Calculated properties

According to r2SCAN+rVV10, KHIF in Cm, no. 8 has an EFG Vzz (K) of 0.82 ×10²¹ V/m², an EFG asymmetry (K) of 0.74, an abs(CQ) for K of 1.19 MHz, a max. NQR freq. (K) of 0.648 MHz, an EFG Vzz (H) of 3.13 ×10²¹ V/m² and an EFG asymmetry (H) of 0.03.

At the r2SCAN level, ZnAuSc2 in Fm-3m, no. 225 shows a 450 nm reflectance of 40 %, a 550 nm reflectance of 36 %, a 633 nm reflectance of 39 % and a 650 nm reflectance of 40 %.

At the HSE06 level, Ti3Sn2V(PO4)6 in R3 shows a largest magnitude of the magnetisation integrated over one V-centred atomic sphere of 1.54 μ_B and a largest magnitude of the magnetisation integrated over one Ti-centred atomic sphere of 0.69 μ_B.

At the r2SCAN+rVV10 level, MnSe2Br in C2/m, no. 12 shows a cell volume per atom of 23.5 Å3/atom.

At the r2SCAN level, Sn2AgSr in Cmcm, no. 63 shows a 450 nm reflectance of 53 %, a 550 nm reflectance of 52 %, a 633 nm reflectance of 50 % and a 650 nm reflectance of 50 %.

At the r2SCAN level, Sn3Pt2IrLa3 in P-62m, no. 189 shows a number of 5d electrons per lanthanum atom in filled states of 2.2, an occupied La 5d band center relative to the Fermi level of -2.67 eV, a number of 4f electrons per lanthanum atom in filled states of 0.2, an occupied La 4f band center relative to the Fermi level of -1.97 eV, a number of 5d electrons per iridium atom in filled states of 8.1 and an occupied Ir 5d band center relative to the Fermi level of -2.55 eV.

At the r2SCAN level, Ga2Cu6Pt in C2/c, no. 15 shows a mean net atomic charge of Pt from Bader analysis of -1.01 e, a mean net atomic charge of Cu from Bader analysis of 0.01 e and a mean net atomic charge of Ga from Bader analysis of 0.47 e.

According to r2SCAN, CrMn22C6 in Fm-3m has a shortest Mn–C distance of 2.05 Å, a shortest Mn–Mn distance of 2.43 Å and a shortest Cr–Mn distance of 2.56 Å.

At the r2SCAN level, Pd4SnSi in Pnma shows a plasma frequency of 3.83 eV, a √⟨v_F²⟩ of 6.69 ×10⁵ m/s, a bulk resistivity × electron mean free path of 23.6 ×10⁻¹⁶ Ω m², a smallest principal plasma frequency of 3.62 eV, a max. plasma freq. of 4.07 eV and a product of bulk resistivity and mean free path (ρ0λ) along the optimal axis of 20.1 ×10⁻¹⁶ Ω m².

According to r2SCAN, BiAu2Na4As in Amm2, no. 38 has a me* along a of 0.088 m₀, an electron effective mass along b of 0.42 m₀ and an electron effective mass along c of 0.86 m₀.

At the r2SCAN level, La3Mg4Al2 in C2/m shows a La 5d contribution to N(EF) in states per eV per La atom of 1.23, a La 4f contribution to N(EF) in states per eV per La atom of 0.096 and an Al 3p contribution to N(EF) in states per eV per Al atom of 0.59.

According to r2SCAN shifted to the HSE06 gap, Cu2HfTeSeS in C2/m has a refractive index nb at 589 nm of 3.32, a n (λ = 589 nm, E at 7° to a) of 3.39 and a principal refractive index at 589 nm (axis nearly normal to the ab plane) of 4.19.

According to r2SCAN+rVV10, BiAuSb2 in C2/m, no. 12 has a plasma frequency of 7.20 eV, a √⟨v_F²⟩ of 11.4 ×10⁵ m/s, a bulk resistivity × electron mean free path of 11.5 ×10⁻¹⁶ Ω m², a smallest principal plasma frequency of 6.26 eV, a max. plasma freq. of 8.29 eV and a product of bulk resistivity and mean free path (ρ0λ) along the optimal axis of 8.82 ×10⁻¹⁶ Ω m².

At the r2SCAN level, Ca4LuO(BO3)3 (lutetium calcium oxyborate) in Cm, no. 8 shows an electron effective mass at 7° from the c axis of 0.44 m₀, an electron effective mass along b of 0.74 m₀ and an effective mass of electrons at an angle of 7° to the normal of the (100) plane of 0.86 m₀.

At the r2SCAN level, SrInNbO5 in C2/c shows an EFG Vzz (Sr) of 9.71 ×10²¹ V/m², an EFG asymmetry (Sr) of 0.29, an abs(CQ) for Sr of 71.6 MHz, a max. NQR freq. (Sr) of 11.9 MHz, an EFG Vzz (In) of 6.16 ×10²¹ V/m² and an EFG asymmetry (In) of 0.12.

According to r2SCAN+rVV10, Al4MnZnSe8 in P-4, no. 81 has a net spin moment of 0.00 μB per atom.